Computed values

Q: What does DFT (r2SCAN) give for VCrPt6 in #123?
A: The enthalpy of formation is -0.4 eV atom⁻¹.

Q: What does DFT (r2SCAN) give for YCo2RuGa4 in #166?
A: The enthalpy of formation is -0.3 eV atom⁻¹.

Task: estimate the r2SCAN+rVV10 result for C18H16BrFO2 in #1.
Answer: enthalpy of formation -0.2 eV atom⁻¹

Q: What does DFT (r2SCAN) give for Tm2RuB6 in Pbam?
A: The enthalpy of formation is -0.8 eV atom⁻¹.

Q: What does DFT (r2SCAN) give for Co25Al4 in #217?
A: The enthalpy of formation is -0.1 eV atom⁻¹.

Q: What does DFT (r2SCAN) give for AgF3 in #178?
A: The enthalpy of formation is -1.2 eV atom⁻¹.

Q: What does DFT (r2SCAN) give for VCrFe6 in #200?
A: The enthalpy of formation is 0.0 eV atom⁻¹.

Task: estimate the r2SCAN+rVV10 result for La6Ge2NS in P21/c.
Answer: enthalpy of formation -1.2 eV atom⁻¹

Task: estimate the r2SCAN+rVV10 result for Ba3NpS6 in #167.
Answer: enthalpy of formation -2.0 eV atom⁻¹

Task: estimate the r2SCAN+U result for CuSeF6 in #2.
Answer: enthalpy of formation -1.7 eV atom⁻¹

Q: What does DFT (r2SCAN) give for Sr4AuO6 in #167?
A: The enthalpy of formation is -2.2 eV atom⁻¹.

Task: estimate the DFT (r2SCAN) result for Rb4Pa3Si4O17 in #12.
Answer: enthalpy of formation -3.2 eV atom⁻¹

Q: What does DFT (r2SCAN) give for LaRhIrAs2 in P4/nmm?
A: The enthalpy of formation is -1.0 eV atom⁻¹.

Task: estimate the DFT (r2SCAN) result for YPd2Sn2 in #129.
Answer: enthalpy of formation -0.7 eV atom⁻¹

Q: What does DFT (r2SCAN) give for Pd2PbBi in #8?
A: The enthalpy of formation is -0.3 eV atom⁻¹.

Task: estimate the DFT (r2SCAN) result for MgPd4In in Cmmm.
Answer: enthalpy of formation -0.5 eV atom⁻¹

Q: What does DFT (r2SCAN) give for Li2GaAlSe4 in #82?
A: The enthalpy of formation is -1.2 eV atom⁻¹.

Task: estimate the DFT (r2SCAN) result for LiMnIO6 in #149.
Answer: enthalpy of formation -1.2 eV atom⁻¹

Task: estimate the DFT (r2SCAN) result for BaRh2AsP in #107.
Answer: enthalpy of formation -1.0 eV atom⁻¹

Q: What does DFT (r2SCAN) give for RuZn2 in I41/amd?
A: The enthalpy of formation is -0.1 eV atom⁻¹.

Q: What does DFT (r2SCAN) give for BaRh6B4 in P6/mmm?
A: The enthalpy of formation is -0.4 eV atom⁻¹.

Task: estimate the DFT (r2SCAN) result for Li2Tl2SeS3 in #5.
Answer: enthalpy of formation -0.8 eV atom⁻¹

Task: estimate the r2SCAN+rVV10 result for C10H12N2O2 in #4.
Answer: enthalpy of formation -0.2 eV atom⁻¹

Task: estimate the DFT (r2SCAN) result for Au2Zn2Sn in P4/mbm.
Answer: enthalpy of formation -0.1 eV atom⁻¹

Q: What does r2SCAN+rVV10 give for Cs2In2Bi2O in #12?
A: The enthalpy of formation is -0.8 eV atom⁻¹.

Task: estimate the DFT (r2SCAN) result for NbCo6Al5 in #65.
Answer: enthalpy of formation -0.5 eV atom⁻¹

Task: estimate the DFT (r2SCAN) result for Rb2MgHgF6 in #225.
Answer: enthalpy of formation -2.9 eV atom⁻¹

Task: estimate the DFT (r2SCAN) result for Sr8Co3N8 in #12.
Answer: enthalpy of formation -0.7 eV atom⁻¹

Q: What does r2SCAN+rVV10 give for K3La2ScSe6 in #12?
A: The enthalpy of formation is -2.0 eV atom⁻¹.

Task: estimate the DFT (r2SCAN) result for Ti4CoNi3 in #51.
Answer: enthalpy of formation -0.3 eV atom⁻¹

Task: estimate the DFT (r2SCAN) result for FePd5P in #123.
Answer: enthalpy of formation -0.4 eV atom⁻¹

Q: What does DFT (r2SCAN) give for La3Ir2Pt2Si4 in #71?
A: The enthalpy of formation is -1.2 eV atom⁻¹.